Calculated properties

| Crystal | Space group | Functional | Remark | Electronic DOS in a window of about ±0.2 eV centered on the Fermi energy [states/eV per atom] |
|---|---|---|---|---|
| Ge1 Ni2 Sb1 | P-6m2, hexagonal | PBEsol | doubtful | 0.502 |